Task: estimate the r2SCAN molecular dynamics result for one impact of a neutral 50 eV Ar atom on α-quartz SiO2(0001) with 9.7 geminal silanols per nm² after 6.3 OH per nm² were exchanged for F (incident along the normal, aimed at a point 0.1 Å from the highest Si atom, on a line that passes 1.10 Å from F 0.1 Å above the top and 1.50 Å from O 0.4 Å below the top, slab at 0 K, depths below the host's highest atom, negative above it) (remark: one trajectory, not a mean).
Answer: lattice kinetic energy of the slab at time 0.8 fs 0.00 eV, lattice kinetic energy of the slab at time 5 fs 0.00 eV, lattice kinetic energy of the slab at time 9.2 fs 0.03 eV, lattice kinetic energy of the slab at time 13.6 fs 1.06 eV, lattice kinetic energy of the slab at time 18.6 fs 9.87 eV and lattice kinetic energy of the slab at time 22.2 fs 18.76 eV

Q: What does r2SCAN molecular dynamics give for one impact of a neutral 50 eV Ar atom on (111)-oriented Si slab with each top Si atom singly terminated by Cl (incident along the normal, aimed at a point 0.1 Å from the highest Si atom, on a line that passes 0.10 Å from Cl 2.1 Å above the top and 0.10 Å from Si at the top, slab at 0 K, depths below the host's highest atom, negative above it) (remark: one trajectory, not a mean)?
A: The lattice kinetic energy of the slab at time 219.9 fs is 6.84 eV and the lattice kinetic energy of the slab at time 303.9 fs is 5.49 eV.

Task: estimate the r2SCAN molecular dynamics result for one impact of a neutral 50 eV Ar atom on clean W(110) (incident at 55° from the normal, on a line that passes 1.28 Å from W at the top and 1.59 Å from W at the top, slab at 0 K, depths below the host's highest atom, negative above it) (remark: one trajectory, not a mean).
Answer: lattice kinetic energy of the slab at time 26 fs 0.01 eV, lattice kinetic energy of the slab at time 30.4 fs 0.16 eV, lattice kinetic energy of the slab at time 33.3 fs 0.94 eV, lattice kinetic energy of the slab at time 44.7 fs 4.07 eV, lattice kinetic energy of the slab at time 62.7 fs 2.66 eV and lattice kinetic energy of the slab at time 84.8 fs 1.78 eV

Task: estimate the r2SCAN molecular dynamics result for one impact of a neutral 25 eV Ar atom on β-Si3N4(0001) with 6.0 NH2 and 6.0 NH per nm² (incident along the normal, on a line that passes 1.55 Å from H 0.1 Å above the top and 0.40 Å from H 0.8 Å below the top, slab at 0 K, depths below the host's highest atom, negative above it) (remark: one trajectory, not a mean).
Answer: lattice kinetic energy of the slab at time 37.1 fs 11.47 eV, lattice kinetic energy of the slab at time 54.4 fs 9.55 eV, lattice kinetic energy of the slab at time 91.4 fs 5.55 eV, lattice kinetic energy of the slab at time 119.8 fs 8.33 eV, lattice kinetic energy of the slab at time 160.8 fs 6.72 eV and lattice kinetic energy of the slab at time 186.6 fs 6.40 eV